crystal  symmetry  functional  crystal density [g/cm3]  ΔE vs. competing phases [meV/atom]
tetragonal Y$_{2}$Mo$_{2}$O$_{7}$  I4$_{1}$/a  r²SCAN+U+rVV10  5.91  -25
hexagonal CaNiO$_{3}$  P6$_{3}$22  r²SCAN+U  4.00  11